With HSE06 hybrid DFT, we obtain for tetragonal Ga3La (No. 139) a computed bandgap of 0.0 eV.